Calculated properties

Within r2SCAN+rVV10, the etch step *RuF4 + *F → RuF5(g) (the Ru is an adatom, and takes F from the terrace) on Ru(0001) whose terrace holds 4.0 F atoms per nm² (surface area of 1.01 nm² per cell) (remark: its electronic state is in doubt) is found to have a Ru-F separation at the saddle point (bond formed in the reaction) of 2.59 Å, a Ru–F separation at the saddle point (shortest of 3 bonds broken in the reaction) of 2.14 Å, a length of the longest of 3 scissile Ru-F bonds in the transition-state geometry of 3.34 Å and a lower bound on the barrier's imaginary frequency along the reaction coordinate at the transition state of 133 cm⁻¹.